{"compound": "isolated neutral Sb–Te atom pair", "system": "lowest electronic state found, unrestricted calculation", "method": "scalar-relativistic r2SCAN", "⟨S²⟩ at 0.8 Å": 3.80, "⟨S²⟩ at 0.9 Å": 0.79, "⟨S²⟩ at 1 Å": 0.77, "⟨S²⟩ at 1.1 Å": 0.76, "⟨S²⟩ at 1.2 Å": 0.76, "⟨S²⟩ at 1.3 Å": 0.76}
{"compound": "an isolated pair of neutral Cu and Lu atoms", "system": "lowest electronic state found, spin-unrestricted", "method": "scalar-relativistic r2SCAN", "⟨S²⟩ at 0.8 Å": 2.04, "⟨S²⟩ at 0.9 Å": 2.03, "⟨S²⟩ at 1 Å": 2.05, "⟨S²⟩ at 1.1 Å": 2.09, "⟨S²⟩ at 1.2 Å": 2.13, "⟨S²⟩ at 1.3 Å": 2.16}
{"compound": "isolated neutral Cl–Br atom pair", "system": "lowest electronic state found, unrestricted calculation", "method": "scalar-relativistic r2SCAN", "⟨S²⟩ at 1.8 Å": 0.00, "⟨S²⟩ at 2 Å": 0.00}
{"compound": "isolated neutral Ti–Cr atom pair", "system": "lowest electronic state found, unrestricted calculation", "method": "scalar-relativistic r2SCAN", "⟨S²⟩ at 1.1 Å": 0.00, "⟨S²⟩ at 1.2 Å": 0.00, "⟨S²⟩ at 1.3 Å": 2.00, "⟨S²⟩ at 1.4 Å": 2.01, "⟨S²⟩ at 1.5 Å": 2.03, "⟨S²⟩ at 1.6 Å": 2.30}
{"compound": "isolated neutral N–In atom pair", "system": "lowest electronic state found, unrestricted calculation", "method": "scalar-relativistic r2SCAN", "⟨S²⟩ at 0.45 Å": 0.00, "⟨S²⟩ at 0.5 Å": 0.00, "⟨S²⟩ at 0.6 Å": 0.00, "⟨S²⟩ at 0.7 Å": 0.00, "⟨S²⟩ at 0.8 Å": 0.00, "⟨S²⟩ at 0.9 Å": 0.00}
{"compound": "isolated neutral B–Bi atom pair", "system": "lowest electronic state found, unrestricted calculation", "method": "scalar-relativistic r2SCAN", "⟨S²⟩ at 1.1 Å": 0.00, "⟨S²⟩ at 1.2 Å": 0.00, "⟨S²⟩ at 1.3 Å": 0.00, "⟨S²⟩ at 1.4 Å": 0.00, "⟨S²⟩ at 1.5 Å": 0.00, "⟨S²⟩ at 1.6 Å": 0.00}
{"compound": "isolated neutral Sr–Ag atom pair", "system": "lowest electronic state found, unrestricted calculation", "method": "scalar-relativistic r2SCAN", "⟨S²⟩ at 0.3 Å": 3.75, "⟨S²⟩ at 0.35 Å": 0.77, "⟨S²⟩ at 0.4 Å": 1.23, "⟨S²⟩ at 0.45 Å": 3.78, "⟨S²⟩ at 0.5 Å": 0.76, "⟨S²⟩ at 0.6 Å": 3.76}
{"compound": "isolated neutral Cl–Ar atom pair", "system": "lowest electronic state found, unrestricted calculation", "method": "scalar-relativistic r2SCAN", "⟨S²⟩ at 1 Å": 0.75, "⟨S²⟩ at 1.1 Å": 0.75, "⟨S²⟩ at 1.2 Å": 0.75, "⟨S²⟩ at 1.3 Å": 0.75, "⟨S²⟩ at 1.4 Å": 0.75, "⟨S²⟩ at 1.5 Å": 0.75}
{"compound": "an isolated pair of neutral Br and In atoms", "system": "lowest electronic state found, spin-unrestricted", "method": "scalar-relativistic r2SCAN", "⟨S²⟩ at 0.7 Å": 0.00, "⟨S²⟩ at 0.8 Å": 0.00, "⟨S²⟩ at 0.9 Å": 0.00, "⟨S²⟩ at 1 Å": 0.00, "⟨S²⟩ at 1.1 Å": 0.00, "⟨S²⟩ at 1.2 Å": 0.00}
{"compound": "isolated neutral Lu–Bi atom pair", "system": "lowest electronic state found, unrestricted calculation", "method": "scalar-relativistic r2SCAN", "⟨S²⟩ at 1 Å": 2.01, "⟨S²⟩ at 1.1 Å": 2.01, "⟨S²⟩ at 1.2 Å": 2.01, "⟨S²⟩ at 1.3 Å": 2.01, "⟨S²⟩ at 1.4 Å": 2.01, "⟨S²⟩ at 1.5 Å": 0.00}
{"compound": "isolated neutral N–Kr atom pair", "system": "lowest electronic state found, unrestricted calculation", "method": "scalar-relativistic r2SCAN", "⟨S²⟩ at 2.6 Å": 3.76, "⟨S²⟩ at 2.8 Å": 3.76, "⟨S²⟩ at 3 Å": 3.75, "⟨S²⟩ at 3.25 Å": 3.75}
{"compound": "isolated neutral O–Ar atom pair", "system": "lowest electronic state found, unrestricted calculation", "method": "scalar-relativistic r2SCAN", "⟨S²⟩ at 1.4 Å": 0.00, "⟨S²⟩ at 1.5 Å": 0.00, "⟨S²⟩ at 1.6 Å": 0.00, "⟨S²⟩ at 1.8 Å": 0.00, "⟨S²⟩ at 2 Å": 2.01, "⟨S²⟩ at 2.2 Å": 2.01}
{"compound": "isolated neutral Sr–Pb atom pair", "system": "lowest electronic state found, unrestricted calculation", "method": "scalar-relativistic r2SCAN", "⟨S²⟩ at 0.35 Å": 2.01, "⟨S²⟩ at 0.4 Å": 6.01, "⟨S²⟩ at 0.45 Å": 12.01, "⟨S²⟩ at 0.5 Å": 6.99, "⟨S²⟩ at 0.6 Å": 6.01, "⟨S²⟩ at 0.7 Å": 0.00}
{"compound": "isolated neutral Br–Br atom pair", "system": "lowest electronic state found, unrestricted calculation", "method": "scalar-relativistic r2SCAN", "⟨S²⟩ at 0.3 Å": 2.00, "⟨S²⟩ at 0.35 Å": 2.00, "⟨S²⟩ at 0.4 Å": 1.01, "⟨S²⟩ at 0.45 Å": 2.01, "⟨S²⟩ at 0.5 Å": 2.01, "⟨S²⟩ at 0.6 Å": 6.01}
{"compound": "an isolated pair of neutral F and V atoms", "system": "lowest electronic state found, spin-unrestricted", "method": "scalar-relativistic r2SCAN", "⟨S²⟩ at 0.4 Å": 0.00, "⟨S²⟩ at 0.45 Å": 0.12, "⟨S²⟩ at 0.5 Å": 0.86, "⟨S²⟩ at 0.6 Å": 2.00, "⟨S²⟩ at 0.7 Å": 2.00, "⟨S²⟩ at 0.8 Å": 2.00}
{"compound": "isolated neutral Ne–Ba atom pair", "system": "lowest electronic state found, unrestricted calculation", "method": "scalar-relativistic r2SCAN", "⟨S²⟩ at 2 Å": 0.00, "⟨S²⟩ at 2.2 Å": 0.00, "⟨S²⟩ at 2.4 Å": 0.00, "⟨S²⟩ at 2.6 Å": 0.00, "⟨S²⟩ at 2.8 Å": 0.00, "⟨S²⟩ at 3 Å": 0.00}
{"compound": "isolated neutral B–Na atom pair", "system": "lowest electronic state found, unrestricted calculation", "method": "scalar-relativistic r2SCAN", "⟨S²⟩ at 0.6 Å": 2.00, "⟨S²⟩ at 0.7 Å": 2.01, "⟨S²⟩ at 0.8 Å": 2.01, "⟨S²⟩ at 0.9 Å": 2.02, "⟨S²⟩ at 1 Å": 2.02, "⟨S²⟩ at 1.1 Å": 2.03}
{"compound": "isolated neutral P–Tl atom pair", "system": "lowest electronic state found, unrestricted calculation", "method": "scalar-relativistic r2SCAN", "⟨S²⟩ at 2 Å": 2.01, "⟨S²⟩ at 2.2 Å": 2.01, "⟨S²⟩ at 2.4 Å": 2.02}
{"compound": "an isolated pair of neutral Sc and Sr atoms", "system": "lowest electronic state found, spin-unrestricted", "method": "scalar-relativistic r2SCAN", "⟨S²⟩ at 0.6 Å": 3.75, "⟨S²⟩ at 0.7 Å": 3.76, "⟨S²⟩ at 0.8 Å": 3.76, "⟨S²⟩ at 0.9 Å": 3.76, "⟨S²⟩ at 1 Å": 3.77, "⟨S²⟩ at 1.1 Å": 8.76}
{"compound": "isolated neutral Na–Rh atom pair", "system": "lowest electronic state found, unrestricted calculation", "method": "scalar-relativistic r2SCAN", "⟨S²⟩ at 1.8 Å": 2.01, "⟨S²⟩ at 2 Å": 2.02, "⟨S²⟩ at 2.2 Å": 2.03, "⟨S²⟩ at 2.4 Å": 2.03}
{"compound": "an isolated pair of neutral W and Pt atoms", "system": "lowest electronic state found, spin-unrestricted", "method": "scalar-relativistic r2SCAN", "⟨S²⟩ at 1 Å": 6.03, "⟨S²⟩ at 1.1 Å": 6.01, "⟨S²⟩ at 1.2 Å": 6.01, "⟨S²⟩ at 1.3 Å": 6.01, "⟨S²⟩ at 1.4 Å": 6.01, "⟨S²⟩ at 1.5 Å": 2.08}
{"compound": "isolated neutral Na–Ru atom pair", "system": "lowest electronic state found, unrestricted calculation", "method": "scalar-relativistic r2SCAN", "⟨S²⟩ at 0.2 Å": 1.16, "⟨S²⟩ at 0.25 Å": 0.76, "⟨S²⟩ at 0.3 Å": 0.76, "⟨S²⟩ at 0.35 Å": 0.76, "⟨S²⟩ at 0.4 Å": 0.76, "⟨S²⟩ at 0.45 Å": 0.75}
{"compound": "isolated neutral Zn–As atom pair", "system": "lowest electronic state found, unrestricted calculation", "method": "scalar-relativistic r2SCAN", "⟨S²⟩ at 0.6 Å": 0.75, "⟨S²⟩ at 0.7 Å": 0.75, "⟨S²⟩ at 0.8 Å": 0.76, "⟨S²⟩ at 0.9 Å": 0.76, "⟨S²⟩ at 1 Å": 0.76, "⟨S²⟩ at 1.1 Å": 0.76}
{"compound": "isolated neutral He–S atom pair", "system": "lowest electronic state found, unrestricted calculation", "method": "scalar-relativistic r2SCAN", "⟨S²⟩ at 0.05 Å": 0.00, "⟨S²⟩ at 0.07 Å": 0.00, "⟨S²⟩ at 0.1 Å": 0.00, "⟨S²⟩ at 0.125 Å": 0.00, "⟨S²⟩ at 0.15 Å": 0.00, "⟨S²⟩ at 0.2 Å": 0.00}
{"compound": "isolated neutral Nb–Cd atom pair", "system": "lowest electronic state found, unrestricted calculation", "method": "scalar-relativistic r2SCAN", "⟨S²⟩ at 1.3 Å": 8.76, "⟨S²⟩ at 1.4 Å": 8.76, "⟨S²⟩ at 1.5 Å": 8.76, "⟨S²⟩ at 1.6 Å": 8.76, "⟨S²⟩ at 1.8 Å": 8.76, "⟨S²⟩ at 2 Å": 8.77}
{"compound": "an isolated pair of neutral Cr and Cu atoms", "system": "lowest electronic state found, spin-unrestricted", "method": "scalar-relativistic r2SCAN", "⟨S²⟩ at 2 Å": 8.85, "⟨S²⟩ at 2.2 Å": 8.88}
{"compound": "isolated neutral Te–Lu atom pair", "system": "lowest electronic state found, unrestricted calculation", "method": "scalar-relativistic r2SCAN", "⟨S²⟩ at 0.4 Å": 0.75, "⟨S²⟩ at 0.45 Å": 0.75, "⟨S²⟩ at 0.5 Å": 0.76, "⟨S²⟩ at 0.6 Å": 0.76, "⟨S²⟩ at 0.7 Å": 0.76, "⟨S²⟩ at 0.8 Å": 0.75}
{"compound": "an isolated pair of neutral H and B atoms", "system": "lowest electronic state found, spin-unrestricted", "method": "scalar-relativistic r2SCAN", "⟨S²⟩ at 0.05 Å": 2.01, "⟨S²⟩ at 0.07 Å": 2.01, "⟨S²⟩ at 0.1 Å": 2.01, "⟨S²⟩ at 0.125 Å": 2.01, "⟨S²⟩ at 0.15 Å": 2.01, "⟨S²⟩ at 0.2 Å": 2.01}
{"compound": "isolated neutral He–Pd atom pair", "system": "lowest electronic state found, unrestricted calculation", "method": "scalar-relativistic r2SCAN", "⟨S²⟩ at 0.3 Å": 0.00, "⟨S²⟩ at 0.35 Å": 0.00, "⟨S²⟩ at 0.4 Å": 0.00, "⟨S²⟩ at 0.45 Å": 0.00, "⟨S²⟩ at 0.5 Å": 0.00, "⟨S²⟩ at 0.6 Å": 0.00}
{"compound": "an isolated pair of neutral Ga and Tl atoms", "system": "lowest electronic state found, spin-unrestricted", "method": "scalar-relativistic r2SCAN", "⟨S²⟩ at 1.4 Å": 2.01, "⟨S²⟩ at 1.5 Å": 2.01, "⟨S²⟩ at 1.6 Å": 2.01, "⟨S²⟩ at 1.8 Å": 2.01, "⟨S²⟩ at 2 Å": 2.01, "⟨S²⟩ at 2.2 Å": 2.01}
{"compound": "isolated neutral Nb–Bi atom pair", "system": "lowest electronic state found, unrestricted calculation", "method": "scalar-relativistic r2SCAN", "⟨S²⟩ at 0.4 Å": 2.01, "⟨S²⟩ at 0.45 Å": 6.00, "⟨S²⟩ at 0.5 Å": 2.83, "⟨S²⟩ at 0.6 Å": 0.00, "⟨S²⟩ at 0.7 Å": 0.00, "⟨S²⟩ at 0.8 Å": 0.00}
{"compound": "isolated neutral Li–Hg atom pair", "system": "lowest electronic state found, unrestricted calculation", "method": "scalar-relativistic r2SCAN", "⟨S²⟩ at 0.4 Å": 0.76, "⟨S²⟩ at 0.45 Å": 0.76, "⟨S²⟩ at 0.5 Å": 0.76, "⟨S²⟩ at 0.6 Å": 0.76, "⟨S²⟩ at 0.7 Å": 0.76, "⟨S²⟩ at 0.8 Å": 0.76}